Simulation summary

We ran SevenNet-0 (machine-learned potential) on LuAuSn in P63mc and found that its heat of formation is -0.77 eV per atom.
We ran AM05 on SnHfC2 in P-4m2 and found that its heat of formation is 0.35 eV per atom.